tetragonal LaCu₂InSi in P4/nmm; r2SCAN meta-GGA; resistivity times mean free path along worst axis: 19.2 ×10⁻¹⁶ Ω m²
hexagonal Zr₃Rh₂PtZn₃ in P6̄2m; r2SCAN meta-GGA; resistivity times mean free path along worst axis: 21.2 ×10⁻¹⁶ Ω m²
IrCu4Zn3 in Immm; r2SCAN meta-GGA; resistivity times mean free path along worst axis: 14.0 ×10⁻¹⁶ Ω m²
orthorhombic Mg₃Au₂Al in Ibam; r2SCAN meta-GGA; resistivity times mean free path along worst axis: 16.3 ×10⁻¹⁶ Ω m²
monoclinic Cs₂TlBi₂ in C2/c; r²SCAN+rVV10; resistivity times mean free path along worst axis: 169 ×10⁻¹⁶ Ω m²
Pt2Cu2ZnGa2 in C2/m; r2SCAN meta-GGA; resistivity times mean free path along worst axis: 22.1 ×10⁻¹⁶ Ω m²
tetragonal BaCa₂Au₂ in I4/mmm; r2SCAN meta-GGA; resistivity times mean free path along worst axis: 23.2 ×10⁻¹⁶ Ω m²
rhombohedral SnAs₃ in R3̄m; r2SCAN meta-GGA; resistivity times mean free path along worst axis: 30.7 ×10⁻¹⁶ Ω m²
trigonal MgZr₂Cu₃ in P3̄m1; r2SCAN meta-GGA; resistivity times mean free path along worst axis: 25.5 ×10⁻¹⁶ Ω m²
Ag3TeS in P-1; r2SCAN meta-GGA; resistivity times mean free path along worst axis: 367 ×10⁻¹⁶ Ω m²
hexagonal Nb₆CoSn₂ in P6̄2m; r2SCAN meta-GGA; resistivity times mean free path along worst axis: 33.2 ×10⁻¹⁶ Ω m²
Ba2RhPt3In4 in P-4m2; r2SCAN meta-GGA; resistivity times mean free path along worst axis: 41.2 ×10⁻¹⁶ Ω m²; spin polarisation of current: 13 %
tetragonal PdPt₄Sb₂ in P4/mmm; r2SCAN meta-GGA; resistivity times mean free path along worst axis: 14.7 ×10⁻¹⁶ Ω m²
tetragonal Hf₃Zn₂Al in P4/mmm; r2SCAN meta-GGA; resistivity times mean free path along worst axis: 41.4 ×10⁻¹⁶ Ω m²
rhombohedral CeEuN₂ in R3̄m; r2SCAN meta-GGA; resistivity times mean free path along worst axis: 127 ×10⁻¹⁶ Ω m²; spin polarisation of current: 88 %
tetragonal Y₅SnGe₂ in I4/mcm; r2SCAN meta-GGA; resistivity times mean free path along worst axis: 47.4 ×10⁻¹⁶ Ω m²; spin polarisation of current: 27 %